Computed values

OH-terminated amorphous SiO2 (4.1 OH nm⁻²), reaction Ru(tmm)(CO)3 → Ru(tmm)(CO)2* + CO (Ru(tmm)(CO)3 = tricarbonyl(trimethylenemethane)ruthenium) at a full inhibitor layer of butylphosphonic acid (bound by BuPO3H2 + OH* → PC4H10O3* + H2O; 3.4 per nm²), 1.45 nm² supercell, gas pressure 10 Pa
functional: transition-state theory on optB88-vdW//r²SCAN+rVV10
remark: not checked against measurements; from a constrained structure, not a true saddle; one patch of a glass that a learned potential made; the slab has a lower form; with estimated vibrations
decadic logarithm of the rate coefficient in s⁻¹ for reaction out of the adsorbed state at 250 °C: -23.2

clean Mo(110) surface, reaction [C2H5O]* + Mo(cht)(CO)3 → [C2H5O]Mo(cht)(CO)2* + CO (Mo(cht)(CO)3 = tricarbonyl(cycloheptatriene)molybdenum) at a full inhibitor layer of ethanol (bound by EtOH → C2H5O* + ½ H2; 5.9 per nm²), 1.54 nm² supercell, gas pressure 10 Pa
functional: transition-state theory on rev-vdW-DF2//r²SCAN+rVV10
remark: not checked against measurements; from a constrained structure, not a true saddle; the constraint may raise the top; with estimated vibrations
decadic logarithm of the rate coefficient in s⁻¹ for reaction out of the adsorbed state at 250 °C: -13.7

clean Ru(0001) surface, reaction RuO4 → RuO3* + O* at a full inhibitor layer of HCOOH (bound by HCOOH → CHO2* + ½ H2; 7.6 per nm²), 1.57 nm² supercell, gas pressure 10 Pa
functional: transition-state theory on rev-vdW-DF2//r²SCAN+rVV10
remark: not checked against measurements; from a constrained structure, not a true saddle; other bonds change too; the top may be a constrained point on the way into the layer; with estimated vibrations
decadic logarithm of the rate coefficient in s⁻¹ for reaction out of the adsorbed state at 250 °C: 0.3

silicon (100) surface, 2×1 dimer reconstruction, with one hydrogen atom on each dimer atom, reaction GeCl4 → GeCl3* + Cl* (opening one of the surface's Si-Si bonds), 1.18 nm² supercell, gas pressure 10 Pa
functional: transition-state theory on rev-vdW-DF2//r²SCAN+rVV10
remark: this method missed its lab check on sticking probabilities; from a constrained structure, not a true saddle; with estimated vibrations
decadic logarithm of the rate coefficient in s⁻¹ for reaction out of the adsorbed state at 250 °C: -1.1

hydroxylated m-ZrO2(-111), bridging OH coverage 4.5 nm⁻², reaction O-H* + MoO2Cl2 → O-MoO2Cl* + HCl at a full inhibitor layer of butylphosphonic acid (bound by BuPO3H2 + OH* → PC4H10O3* + H2O; 4.5 per nm²), 1.33 nm² supercell, gas pressure 10 Pa
functional: transition-state theory on rev-vdW-DF2//r²SCAN+rVV10
remark: not checked against measurements; from a constrained structure, not a true saddle; the reference layer relaxed to a lower form; with estimated vibrations
decadic logarithm of the rate coefficient in s⁻¹ for reaction out of the adsorbed state at 400 °C: -15.5

clean Pt(111) surface, reaction Hf(MeCp)2Me2 → C14H19Hf* + H* (by C-H scission; Hf(MeCp)2Me2 = dimethylbis(methylcyclopentadienyl)hafnium), 1.07 nm² supercell, gas pressure 10 Pa
functional: transition-state theory on rev-vdW-DF2//r²SCAN+rVV10
remark: this method missed its lab check on sticking probabilities; a lower path may exist; a lower, reacted state exists; its electronic state is in doubt; with estimated vibrations
decadic logarithm of the rate coefficient in s⁻¹ for reaction out of the adsorbed state at 250 °C: 10.1

clean W(110) surface, reaction WCl5 → WCl5* (between the inhibitors) at a full inhibitor layer of butanethiol (bound by BuSH → C4H9* + S* + ½ H2; 2.7 per nm²), 1.48 nm² supercell, gas pressure 10 Pa
functional: transition-state theory on optB88-vdW//r²SCAN+rVV10
remark: not checked against measurements; from a constrained structure, not a true saddle; the adsorbed precursor is ionized, so this holds only at about one per cell; the inhibitors move aside, over an unknown barrier; the top may be a constrained point on the way into the layer; with estimated vibrations
decadic logarithm of the rate coefficient in s⁻¹ for reaction out of the adsorbed state at 400 °C: 9.3

OH-terminated amorphous HfO2 (6.7 OH nm⁻²), reaction O-[C4H12NSi]* + Hf(NMe2)4 → O-Hf(NMe2)3* + [C4H12NSi]NMe2 (Hf(NMe2)4 = tetrakis(dimethylamido)hafnium) at a full inhibitor layer of bis(dimethylamino)dimethylsilane (bound by SiMe2(NMe2)2 + H* → SiC4H12N* + C2H7N; 1.7 per nm²), 1.19 nm² supercell, gas pressure 10 Pa
functional: transition-state theory on ωB97M-V//r²SCAN+rVV10
remark: not checked against measurements; a higher saddle may lie on the way; an unconfirmed saddle; one patch of a glass that a learned potential made; other bonds change too; with estimated vibrations
decadic logarithm of the rate coefficient in s⁻¹ for reaction out of the adsorbed state at 250 °C: -9.8

amorphous Si3N4 with surface densities of 4.3 NH2 and 4.3 NH per nm², reaction [C4H8O]* + Ru(tmm)(CO)3 → [C4H8O]Ru(tmm)(CO)2* + CO (Ru(tmm)(CO)3 = tricarbonyl(trimethylenemethane)ruthenium) at a full inhibitor layer of butanal (bound by butanal → C4H8O*; 0.9 per nm²), 1.16 nm² supercell, gas pressure 10 Pa
functional: transition-state theory on rev-vdW-DF2//r²SCAN+rVV10
remark: not checked against measurements; a spectator ligand has slipped on or left its metal; its edge-sharing tetrahedra may be unusually reactive; one patch of a glass that a learned potential made; the slab has a lower form; with estimated vibrations
decadic logarithm of the rate coefficient in s⁻¹ for reaction out of the adsorbed state at 250 °C: -14.7

OH-terminated amorphous Al2O3 (7.2 OH nm⁻²), reaction [CHO2]* + MoO2Cl2 → Cl* + [CHO2]MoO2Cl* at a full inhibitor layer of HCOOH (bound by HCOOH + OH* → CHO2* + H2O; 4.5 per nm²), 1.11 nm² supercell, gas pressure 10 Pa
functional: transition-state theory on HSE06-D3(BJ)//r²SCAN+rVV10
remark: not checked against measurements; an unconfirmed saddle; one patch of a glass that a learned potential made; the slab has a lower form; with estimated vibrations
decadic logarithm of the rate coefficient in s⁻¹ for reaction out of the adsorbed state at 400 °C: 1.2

OH-terminated amorphous Ta2O5 (4.7 OH nm⁻²), reaction [C5H7O2]* + Ru(tmm)(CO)3 → [C5H7O2]Ru(tmm)(CO)2* + CO (Ru(tmm)(CO)3 = tricarbonyl(trimethylenemethane)ruthenium) at a full inhibitor layer of acetylacetone (enol) (bound by Hacac + OH* → C5H7O2* + H2O; 3.1 per nm²), less one molecule per cell,, 1.27 nm² supercell, gas pressure 10 Pa
functional: transition-state theory on optB88-vdW//r²SCAN+rVV10
remark: not checked against measurements; one patch of a glass that a learned potential made; the slab has a lower form; with estimated vibrations
decadic logarithm of the rate coefficient in s⁻¹ for reaction out of the adsorbed state at 250 °C: -2.8

Cu2O(100) model of the Cu native oxide, with 5.6 bridging OH sites per nm², reaction [C2H5O]* + Ru(tmm)(CO)3 → [C2H5O]Ru(tmm)(CO)2* + CO (Ru(tmm)(CO)3 = tricarbonyl(trimethylenemethane)ruthenium) at a full inhibitor layer of ethanol (bound by EtOH + OH* → C2H5O* + H2O; 5.6 per nm²), less one molecule per cell,, 1.43 nm² supercell, gas pressure 10 Pa
functional: transition-state theory on rev-vdW-DF2//r²SCAN+rVV10
remark: not checked against measurements; a higher saddle may lie on the way; a surface atom is drawn up, over an unknown barrier; an unconfirmed saddle; with estimated vibrations
decadic logarithm of the rate coefficient in s⁻¹ for reaction out of the adsorbed state at 250 °C: -16.3

clean (100) surface of TiN, reaction HBpin → C6H12BO2* + H* (by C-H scission, with the H going to the surface's N; HBpin = pinacolborane), 1.16 nm² supercell, gas pressure 10 Pa
functional: transition-state theory on rev-vdW-DF2//r²SCAN+rVV10
remark: this method missed its lab check on sticking probabilities; with estimated vibrations
decadic logarithm of the rate coefficient in s⁻¹ for reaction out of the adsorbed state at 250 °C: 1.3

OH-terminated amorphous InGaZnO4 (6.9 OH nm⁻²), reaction BuSH → SBu* + H* (by S-H scission; BuSH = butanethiol), 1.16 nm² supercell, gas pressure 10 Pa
functional: transition-state theory on ωB97M-V//r²SCAN+rVV10
remark: r2SCAN+rVV10 missed its lab check on sticking probabilities; a lower path may exist; one patch of a glass that a learned potential made; the slab has a lower form; with estimated vibrations
decadic logarithm of the rate coefficient in s⁻¹ for reaction out of the adsorbed state at 250 °C: 7.3

amorphous WO3 with 4.1 OH/nm² (model of the native oxide on W), reaction MoOF4 → MoOF3* + F*, 1.46 nm² supercell, gas pressure 10 Pa
functional: transition-state theory on ωB97M-V//r²SCAN+rVV10
remark: r2SCAN+rVV10 missed its lab check on sticking probabilities; one patch of a glass that a learned potential made; other bonds change too; with estimated vibrations
decadic logarithm of the rate coefficient in s⁻¹ for reaction out of the adsorbed state at 250 °C: 7.8

clean Cu(111) surface, reaction HfCp(NMe2)3 → Hf(C5H5)(NMe2)2* + NMe2* (HfCp(NMe2)3 = (cyclopentadienyl)tris(dimethylamido)hafnium) at a full inhibitor layer of iodoethane (bound by EtI → C2H5* + I*; 2.7 per nm²), 1.48 nm² supercell, gas pressure 10 Pa
functional: transition-state theory on optB88-vdW//r²SCAN+rVV10
remark: not checked against measurements; a structure isn't fully relaxed; from a constrained structure, not a true saddle; the inhibitors move aside, over an unknown barrier; with estimated vibrations
decadic logarithm of the rate coefficient in s⁻¹ for reaction out of the adsorbed state at 250 °C: -9.4

OH-terminated amorphous TiO2 (4.1 OH nm⁻²), reaction Ru(tmm)(CO)3 → Ru(tmm)(CO)2* + CO (Ru(tmm)(CO)3 = tricarbonyl(trimethylenemethane)ruthenium), 1.46 nm² supercell, gas pressure 10 Pa
functional: transition-state theory on optB88-vdW//r²SCAN+rVV10
remark: r2SCAN+rVV10 missed its lab check on sticking probabilities; a lower path may exist; one patch of a glass that a learned potential made; with estimated vibrations
decadic logarithm of the rate coefficient in s⁻¹ for reaction out of the adsorbed state at 250 °C: -3.7